DFT results

Hf2TiN3 [Immm] was studied in PBEsol, where its mean distance from Ti to its 6 nearest neighbours equals 2.198 Å.
Within PBE+D3(BJ), a two-dimensional crystal of Sn<sub>3</sub>S<sub>5</sub>Se [R3, #146] (number of layers: 1) (remark: doubtful) is found to have an electron affinity of 5.24 eV.
Sb incorporated on the Si sublattice in SiGe<sub>3</sub>C<sub>4</sub> [P-43m, #215] (1 out of 4) was studied in LDA (remark: doubtful), where its net spin moment of the cell equals 0.000 μB and its largest spin moment on one atom equals 0.000 μB.
A two-dimensional crystal of PbSnO<sub>2</sub> [P4mm, #99] (number of layers: 1) was studied in LDA (remark: doubtful), where its ionization potential equals 5.86 eV.